YLaB12 [P4/mmm] by r²SCAN => DOS at the Fermi level 0.11 per eV per atom
HfNF [Pmmn] by r²SCAN+rVV10 => nearest-neighbour Hf–N distance 2.11 Å, nearest-neighbour Hf–F distance 2.18 Å
RuAcNaH6 [P3m1] by r²SCAN => me* 0.72 mₑ
C12H8CdN2O3S2 [P-1] by r²SCAN with spin–orbit coupling => r2SCAN+SOC band gap 2.60 eV
Ba3ScTa2O9 [P-3m1] by r²SCAN => stiffness coefficient c11 298 GPa, stiffness coefficient c12 102 GPa, stiffness coefficient c13 109 GPa, stiffness coefficient c33 294 GPa, stiffness coefficient c44 104 GPa, stiffness coefficient c14 -8.9 GPa
TaEuSr2O6 [R-3] by r²SCAN => energy above the convex hull 11 meV/atom, atomization energy per atom 6.33 eV/atom, density 6.91 g/cc, ΔEf with SOC -3.256 eV/atom
CuCaRbCl4 [P2_1/m] by r²SCAN+rVV10 shifted to the HSE06 gap => n∞ 1.72, electronic dielectric constant 2.97, refractive index at 589 nm 1.75, Δn (long-wavelength limit) 0.043, birefringence Δn at 589 nm 0.047, Vd 42
Sn6PtSb [C2/m] by r²SCAN => Sb-site Vzz -7.67 ×10²¹ V/m², EFG asymmetry parameter η at the Sb site 0.97, Sb quadrupolar coupling constant CQ (absolute value) 101 MHz, highest ν_NQR(Sb) 26.8 MHz